Formula, Symmetry, Case, Functional, Remark, Total spin moment per cell [Bohr magnetons], Largest on-site spin moment [Bohr magnetons]
Ba2LaTaO6, C2/m, "As-for-O substitution (AsO) (4-fold site), 1 of 24 replaced", DFT (LDA), -, 1, 0.307
In2Al2NP3, P3m1, "neutral N vacancy, 32-atom cell", DFT-PBEsol, doubtful, 0.259, 0.024
β-mercury tetraborate, -, "Ga-for-Hg substitution (GaHg), 1 of 4 replaced", r2SCAN+D4, -, 1, 0.260
Sc2Se2Te, Immm, "Bi substituting for Te, 1 in 9", DFT (LDA), "doubtful: the moment doesn't fit the electron count, so bands are partly filled on this k-mesh", 0.721, 0.198